1. Ga3AlAs4 in P3m1, #156, at 3 GPa: GGA-PBE hole mass (harmonic mean over directions) 0.129 m_e